| Crystal | Space group | Case | Functional | Remark | Substitution energy [eV] |
|---|---|---|---|---|---|
| Mg7In | Fm-3m | Pb substituting for In, 1 in 8 | optB88-vdW | doubtful: it includes the strain energy of another functional's geometry | 0.11 |
| WAl5 | P6_322, hexagonal | Ta_{W}, 1 out of 6 | TPSS | doubtful: it includes the strain energy of another functional's geometry | -0.27 |
| ZrTaNb4N6 | P3m1, trigonal | Sb_{Nb} (site 4 of 4), 1 out of 16 | r²SCAN | - | 6.75 |
| YbCuSb | Cmc2_1, orthorhombic | As_{Sb}, 1 out of 8 | SevenNet-0 (machine-learned potential) | doubtful | -0.34 |
| Sc2BiSe | R-3m, rhombohedral | In_{Sc}, 1 out of 14 | GGA-PBEsol | - | 2.53 |
| LiH2OCl | Pmma, orthorhombic | P_{O}, 1 out of 8 | r2SCAN+rVV10 | - | 5.74 |
| SrMg4La5 | P4/mmm | Zr substituting for La (8-fold site), 1 in 20 | r2SCAN+SOC | doubtful: it includes the strain energy of another functional's geometry | 0.82 |
| Cu2Al2S3Se | C2, monoclinic | Pb_{Al}, 1 out of 8 | DFT-LDA | doubtful: it includes the strain energy of another functional's geometry | 2.86 |
| BaMgGa | P4/nmm | Si substituting for Ga, 1 in 8 | DFT-LDA | doubtful: it includes the strain energy of another functional's geometry | -0.27 |
| PbSnS2 | P2_1/c, monoclinic | In_{Pb}, 1 out of 8 | BEEF-vdW | - | 0.76 |
| Cu17In2 | R-3m, rhombohedral | Li_{Cu} (14-fold site), 1 out of 34 | BEEF-vdW | doubtful: it includes the strain energy of another functional's geometry | -0.59 |
| Ba2In5Al3 | C222 | Ga substituting for Al (5-fold site), 1 in 9 | r²SCAN | - | -0.27 |
| Ba2IrO4 | I4/mmm | Te substituting for Ir, 1 in 5 | HSE | - | -0.72 |
| NaLa2RuO6 | P2_1/c, monoclinic | Rh_{Ru}, 1 out of 4 | r2SCAN+rVV10 | not the ground state; doubtful | 1.79 |
| Ti2Pd2Ni2InAl | P-4m2, tetragonal | Fe_{Pd}, 1 out of 8 | GGA-PBEsol | - | 0.62 |
| Ba2CaYTe4 | P2/m, monoclinic | La_{Y}, 1 out of 4 | r²SCAN | - | -0.49 |
| η2-AlCu | C2/m, monoclinic | In_{Cu} (site 3 of 3), 1 out of 15 | PET-MAD-S 1.6 (machine-learned potential) | - | 1.96 |
| y-Y2Si2O7 | - | Sc_{Y}, 1 out of 8 | r²SCAN | doubtful: the cell isn't fully relaxed | 0.88 |
| Ni2AgIn | P-3m1, trigonal | Mg_{In} (6-fold site), 1 out of 9 | r2SCAN+rVV10 | - | 0.50 |
| Mo2Cr | P-3m1, trigonal | Re_{Mo}, 1 out of 18 | r²SCAN | - | -0.21 |
| Sc5Ga3 | C2/m, monoclinic | Hf_{Sc} (site 3 of 4), 1 out of 20 | BLYP | doubtful: it includes the strain energy of another functional's geometry | 0.34 |
| AgHg2TlS4 | I-42m | Cd substituting for Hg, 1 in 8 | PET-OMat-S+D3(BJ) (machine-learned potential) | - | -0.94 |
| Hf5NbIn2 | C2/m, monoclinic | Zn_{In}, 1 out of 8 | r2SCAN+rVV10+SOC | doubtful: it includes the strain energy of another functional's geometry | 0.47 |
| B2 NiAl | Pm-3m | Ir substituting for Ni, 1 in 16 | GGA-PBEsol | - | -0.38 |